Calculated properties

formula; space group; method; result
MgW4O12; P1; r²SCAN+U; "average on-site harmonic force constant for magnesium 104 N/m; average on-site harmonic force constant for tungsten 598 N/m; average on-site harmonic force constant for oxygen 241 N/m"
Y6MnSn2S14; P3; r2SCAN; "average on-site harmonic force constant for yttrium 114 N/m; average on-site harmonic force constant for manganese 80 N/m; average on-site harmonic force constant for tin 244 N/m; average on-site harmonic force constant for sulfur 117 N/m"
BaPb2(CO3)2F2; R-3m; r²SCAN+rVV10; "average on-site harmonic force constant for barium 77 N/m; average on-site harmonic force constant for lead 126 N/m; average on-site harmonic force constant for carbon 877 N/m; average on-site harmonic force constant for oxygen 375 N/m; average on-site harmonic force constant for fluorine 65 N/m"
erbium(III) sulfide; Pnma; r2SCAN; "average on-site harmonic force constant for erbium 135 N/m; average on-site harmonic force constant for sulfur 121 N/m"
C4H6CdClN2O4P; P-1; r²SCAN+rVV10; "average on-site harmonic force constant for cadmium 114 N/m; average on-site harmonic force constant for carbon 792 N/m; average on-site harmonic force constant for phosphorus 977 N/m; average on-site harmonic force constant for oxygen 420 N/m; average on-site harmonic force constant for nitrogen 627 N/m; average on-site harmonic force constant for hydrogen 232 N/m"
yttrium fluoride; Pm-3m; r2SCAN; "average on-site harmonic force constant for yttrium 289 N/m; average on-site harmonic force constant for fluorine 96 N/m"
dolomite-type SrMg(CO3)2; -; r2SCAN; "average on-site harmonic force constant for strontium 103 N/m; average on-site harmonic force constant for magnesium 163 N/m; average on-site harmonic force constant for carbon 915 N/m; average on-site harmonic force constant for oxygen 402 N/m"
SrPdCd2; Cmcm; r2SCAN; "average on-site harmonic force constant for strontium 58 N/m; average on-site harmonic force constant for palladium 71 N/m; average on-site harmonic force constant for cadmium 59 N/m"
Li10B14O25Cl2; F23; r2SCAN; "average on-site harmonic force constant for lithium 54 N/m; average on-site harmonic force constant for boron 573 N/m; average on-site harmonic force constant for oxygen 428 N/m; average on-site harmonic force constant for chlorine 58 N/m"
Sr4Hf3SnO12; P-1; r2SCAN; "average on-site harmonic force constant for strontium 106 N/m; average on-site harmonic force constant for hafnium 387 N/m; average on-site harmonic force constant for tin 431 N/m; average on-site harmonic force constant for oxygen 184 N/m"
magnesium aluminate; P3m1; r2SCAN; "average on-site harmonic force constant for magnesium 239 N/m; average on-site harmonic force constant for aluminum 339 N/m; average on-site harmonic force constant for oxygen 279 N/m"
CuGe2P3; Cc; r2SCAN; "average on-site harmonic force constant for copper 118 N/m; average on-site harmonic force constant for germanium 203 N/m; average on-site harmonic force constant for phosphorus 196 N/m"
Rb4CaBr6; R-3c; r²SCAN+rVV10; "average on-site harmonic force constant for rubidium 28 N/m; average on-site harmonic force constant for calcium 88 N/m; average on-site harmonic force constant for bromine 38 N/m"
TlScS2; P6_3/mmc; r2SCAN; "average on-site harmonic force constant for thallium 27 N/m; average on-site harmonic force constant for scandium 121 N/m; average on-site harmonic force constant for sulfur 96 N/m"
BaErCuSe3; Cmcm; r²SCAN+rVV10; "average on-site harmonic force constant for barium 67 N/m; average on-site harmonic force constant for erbium 122 N/m; average on-site harmonic force constant for copper 57 N/m; average on-site harmonic force constant for selenium 105 N/m"
ordered Cd0.5Zn0.5S; I-42d; r2SCAN; "average on-site harmonic force constant for cadmium 98 N/m; average on-site harmonic force constant for zinc 105 N/m; average on-site harmonic force constant for sulfur 140 N/m"